DFT results

compound & case & theory & remark & atom height above the monolayer mid-plane [angstrom] \\
\hline
one Pd atom on free-standing monolayer 1T-HfSe2 with one Se vacancy in the upper face & where it lands from above & r²SCAN+rVV10 & this method missed its lab check & 1.53 \\
one Ni atom on free-standing monolayer 1H-MoS2 with one S vacancy in the upper face, at 6% biaxial tension & where it lands from above & r²SCAN+rVV10 & this method missed its lab check & 1.50 \\
Pd single atom on suspended monolayer h-BN with a single V_N defect & adsorption site on approach from below & r²SCAN+rVV10 & this method missed its lab check & -1.53 \\
single Ag atom on free-standing monolayer 1H-MoS₂ with one S of the top layer substituted by O & as adsorbed, incident from above & r²SCAN+rVV10 & this method missed its lab check & 3.27 \\